Calculated properties

## Ni2RuSi2 in I4/mmm
rMGGAC results
computed band gap: 0.0 eV

## LaY3Ag4O4 in I4mm, -2% biaxial strain in the (100) plane
AM05 results
computed band gap: 0.0 eV

## CdCuAgSiTe4 in I-4, +1.6% biaxial strain in the (001) plane, other dimensions held
hybrid DFT (HSE06) results
computed band gap: 1.1 eV

## ZnNa2SiSe4 in I-4, at 2 GPa
hybrid DFT (HSE06) results
computed band gap: 3.4 eV

## chalcopyrite ZnGeAs2 in I-42d, +1.6% uniaxial strain along [100]
DFT (r2SCAN) results
computed band gap: 0.5 eV
expt.: unstrained ZnGeAs2 (I-42d): band gap 1.15 eV

## 1T-zirconium(IV) selenide, at 0.5 GPa
HISS results
computed band gap: 1.2 eV
expt.: ZrSe2 (1T, P-3m1) at ambient pressure: band gap 1.1 eV

## Hg2Mg3Se5 in I-4m2
mTASK results
computed band gap: 1.7 eV

## Ga2BN3 in Imm2, at 7.5 GPa
GAM results
computed band gap: 2.9 eV

## In3AuNd in I4mm
DFT (r2SCAN) results
computed band gap: 0.0 eV

## InCuAg2S4 in I-42m, -0.8% biaxial strain in the (001) plane
PBEsol+DMFT results
computed band gap: 0.0 eV

## In2CdCs4Cl12 in R-3m, on the lattice of Cs4CdBi2Cl12
B3LYP results
computed band gap: 3.3 eV

## Ga6TeSe2S3 in P3m1
HSE12 results
computed band gap: 1.1 eV

## C7H3F2N in P21/m
HSE06+D3(BJ) results
computed band gap: 4.4 eV

## CoMo2 in I4/mcm, -1.5% uniaxial strain along [110]
BEEF-vdW results
computed band gap: 0.0 eV

## C6H3F5O3Se in P-1
HSE06+D3(BJ) results
computed band gap: 4.8 eV

## MgCd5Te5S in Cm
r²SCANh results
computed band gap: 0.5 eV